DFT results

At the DFT-r2SCAN level, Ru4Ni5 (I4/mmm) (on the lattice of Ru4Ir5) shows a shear sound speed (polycrystalline) of 2.708 km s⁻¹ and an elastic-constant Debye temperature TD of 369.6 K. According to SevenNet-0 (machine-learned potential), Y2BiTe (Imma) has a shear sound speed (polycrystalline) of 1.438 km s⁻¹ and an elastic-constant Debye temperature TD of 154.5 K. At the MACE-MPA-0 (machine-learned potential) level, TiZr6Bi (P3) shows a shear sound speed (polycrystalline) of 2.037 km s⁻¹ and an elastic-constant Debye temperature TD of 239.6 K. At the DFT-r2SCAN level, ScAgAlSn (Pmmm) shows a shear sound speed (polycrystalline) of 2.679 km s⁻¹ and an elastic-constant Debye temperature TD of 330.4 K. At the DFT-PBEsol level, SrCa2PbTe4 (P2/m) shows a shear sound speed (polycrystalline) of 2.037 km s⁻¹ and an elastic-constant Debye temperature TD of 209.8 K. At the MACE-MPA-0 (machine-learned potential) level, AgCu2MnSe4 (P1) shows a shear sound speed (polycrystalline) of 1.488 km s⁻¹ and an elastic-constant Debye temperature TD of 176.0 K. According to DFT (LDA), SnAu (Pm-3m) has a shear sound speed (polycrystalline) of 0.993 km s⁻¹ and an elastic-constant Debye temperature TD of 122.8 K. At the GAM level, FrAg2CuS2 (C2/m) shows a shear sound speed (polycrystalline) of 1.076 km s⁻¹ and an elastic-constant Debye temperature TD of 110.3 K.